compound & symmetry & case & theory & remark & net spin moment [Bohr magnetons per atom] \\
\hline
MnMoP2 & P63/mmc & - & PBEsol+SOC & - & 0.36 \\
MnTi2Se4 & C2/m & spins parallel & WC & - & 0.48 \\
trigonal PdRhSrO6 & No. 149 & - & N12 & - & 0.32 \\
tetragonal CoMn4Ta5 & No. 123 & - & HLE17 & - & 0.56 \\
hexagonal SnNi7 & No. 187 & - & PBEsol+SOC & - & 0.29 \\
cubic CoFeTaTi & No. 216 & - & LDA & - & 0.31 \\
B2 PdMn & No. 221 & -3% equibiaxial strain in (111), other strain components zero & r²SCAN+SOC & not the ground state & 2.25 \\
orthorhombic PdCuNi5Ir & No. 71 & - & r2SCAN & doubtful & 0.51 \\